Simulation summary

Q: What does DFT (r2SCAN) give for AgCuSc (P4/mmm)?
A: The ⟨ε$_{2}$^inter⟩ (800–2500 nm) is 15.